{"compound": "Y2MgGa2 (211)", "space_group": "P4/mbm, tetragonal", "method": "r2SCAN", "electron work function [eV]": 3.62}